DFT-PBEsol gives Pt1 S1 Sn1 (P2₁3) (+1.12% shear, axes [110] and [001]) a calculated smallest direct gap of 0.940 eV.
EAM (force field) gives Co2 Fe1 Ni1 (Cmmm) ((001) in-plane biaxial strain of -0.5%) a volume of 11 Å³/atom.
MACE-MPA-0+D3(BJ) (machine-learned potential) gives ordered Mg₀.₆Zn₀.₄O (I4/mmm) a volume of 10 Å³/atom.
DFT-PBE predicts that Ba1 O6 Sn3 Sr2 (C2) has a calculated smallest direct gap of 0.216 eV.
PBE+D3(BJ) predicts that Ti2VSe3Te3 (P3m1) has a density of states within about 0.2 eV of the Fermi level of 0.492 states/eV per atom, a spin polarisation near the Fermi level of 17.16 % and a largest spin moment on one atom of 1.017 μB.
DFT-PBE gives VSiC2 (P3m1) (spins ferromagnetic) a density of states within about 0.4 eV of the Fermi level of 0.518 states/eV per atom, a spin polarisation near the Fermi level of 13.56 % and a largest spin moment on one atom of 0.509 μB.
DFT-r2SCAN gives Al3 Hg1 La1 (I4mm) a volume of 22 Å³/atom.
DFT-PBEsol predicts that Ca1 P2 Zn2 (P3̄m1) (uniaxially strained by -2% along [0001]) has a mean transverse strain of 0.377 %.
DFT-PBE predicts that O6 Re1 W1 (P4/mmm) ((001) biaxial strain, ε∥ = -3.6%, ε⊥ = 0) has a density of states within about 0.2 eV of the Fermi level of 0.160 states/eV per atom, an energy relative to the unstrained cell of 83.77 meV/atom and a mean in-plane stress, positive in tension of -29.71 GPa.
DFT-PBEsol gives ordered Ge₁.₅Si₁.₅N₄ (Pm) ((010) biaxial strain, ε∥ = +1.6%, ε⊥ = 0) a mean electron mass of 0.35 m_e.
DFT-PBE predicts that O4 Ta1 V1 (P4̄m2) has a density of 8.014 g/cm³, a mean distance to the nearest neighbour of 1.988 Å, a lattice constant a of 3.459 Å, a lattice constant c of 5.124 Å and a mean distance from the V site to its 4 nearest neighbours of 2.008 Å.
GW (G0W0 from PBE) predicts that O1-NiO₂ ((0001) biaxial strain, ε∥ = +1%, ε⊥ = 0) has a calculated smallest direct gap of 1.720 eV.